Hg2Mg2BeSe3Te2 in Cm was studied in WC, where its theoretical band-gap energy equals 0.47 eV.
Co7Ga3 in C2/m was studied in DFT (PBEsol), where its minimum interatomic distance equals 2.370 angstrom.